Formula & Space group & Case & Method & Result \\
\hline
rhombohedral RaAl$_{2}$O(BO$_{3}$)$_{2}$ & R32 & - & hybrid DFT (HSE06) & calculated energy band gap 6.1 eV \\
tetragonal Zr$_{2}$Ta$_{2}$Rh & I4/mmm & - & DFT (r2SCAN) & nearest-neighbour Ta–Ta distance 2.80 Å; distance between the nearest zirconium and rhodium atoms 2.86 Å \\
Ta5Ru6Pd & Immm & 99Ru Mössbauer spectrum & DFT (r2SCAN) & average isomer shift relative to Ru metal -0.07 mm/s \\
monoclinic C$_{2}$H$_{12}$MoN$_{6}$O$_{4}$ & P2$_{1}$/m & - & r2SCAN+rVV10 & CBM effective mass 16.00 m₀ \\